Simulation summary

We ran HSE06 on Ru on In's site in bixbyite In2O3 [Ia-3] (charge +1, spin 1, on the In site with 6 O at a mean 2.18 Å, about Ci symmetry, nucleus: Ru with 6 O at 1.97 to 2.05 Å, part of the defect and with the most spin) (remark: not checked against measurements) and found that its ¹⁰¹Ru quadrupole coupling constant CQ is 156 MHz and its η is 0.14.

We ran PBEsol on HSE06 geometries on ruthenium at an interstitial site (Ru_i) in 4H-SiC [P63mc] (4H polytype, charge -1, spin 1/2, about C1 symmetry, nucleus: Ru with 4 C at 2.00 to 2.17 Å and 6 Si at 2.16 to 2.48 Å, part of the defect and with the most spin) (remark: not checked against measurements) and found that its ¹⁰¹Ru quadrupole coupling constant CQ is 92.4 MHz.